First-principles data

r2SCAN+U gives monoclinic TiMgCu₂O₄ (space group C2/m) (remark: without LO-TO splitting) a highest phonon wavenumber at q = 0 (without LO–TO splitting) of 721 1/cm.

phonons at Γ and the response to a field (r2SCAN) gives CdSbAs (space group Pna21) (temperature: 900, bands: hse06, carriers: electrons, doping: 19) a static dielectric constant used in AMSET of 14.0 and a polar phonon effective energy ħω_eff of 14 meV.

r2SCAN predicts that PtAu4 (space group I4/m) has an enthalpy of formation of 0.03 eV per atom.

r2SCAN, of the electrons alone, at long wavelengths predicts that Tl2AgInSb2Te2Se4 (space group P-3m1) has a birefringence magnitude of 0.210 and an optical index n of 4.473.

r2SCAN predicts that cubic Cr₂Ga₃La₃O₁₂ (space group Ia-3d) has a calculated density of 6.04 g/cm3, a formation energy with respect to competing phases of 12 meV atom⁻¹ and a cohesive energy (E_coh) of 5.91 eV per atom.

HSE06 predicts that Dy4Mg2HfZrO12 (space group P-1) (remark: 4f levels left out) has a computed energy gap of 6.21 eV.

r2SCAN gives hexagonal AuSiP (space group P6₃mc) a computed lowest direct bandgap of 1.28 eV.

a photodiode's simulation (drift-diffusion, with HSE06's gap and AMSET on r2SCAN's bands) predicts that CdSnSe3 (space group C2221) (wavelength: 470, thickness: 400, diameter: 20, bias: 0.8, gap: HSE06, bands: semilocal) has a photodiode f_3dB of 28.18 GHz, a quantum efficiency under 470 nm illumination of 100 %, a bandwidth-efficiency product of 28.05 GHz and a saturation photocurrent per unit area of 4741.2 A/cm².

derived from displacements and Berry phases for the dielectric response (r2SCAN+U) gives columbite-type nickel(II) metavanadate a wavenumber of the lowest infrared-active vibration of 121 1/cm.

HSE06 predicts that monoclinic Rb₂Hf₃O₈ (space group C2/m) has a computed energy gap of 3.18 eV.

HSE06 predicts that PbBi2MgTi2O9 (space group P3c1) has a V/N of 12.7 Å^3/atom.

r2SCAN predicts that tetragonal Ba₂GeP₄ (space group I-42d) has a bulk modulus K of 49 GPa.